[PBE0-D3(BJ) on r2SCAN+rVV10 geometries] vitreous SiO2, reaction Si-O + H2S → Si-SH + H-O of one molecule with one Si-O bond, at one 1.62 Å bond picked as typical, with the attacked Si bonded to 4 O, and the leaving O to 2 Si at an angle of 142° to the bond (remark: barely checked against measurements; a learned potential made the glass; probably about 0.2 eV too low, to judge by coupled cluster on molecules): ΔE‡ (relative to the separated gas molecule and glass) = 2.07 eV, energy barrier relative to the most stable pre-reaction complex at the bond = 2.43 eV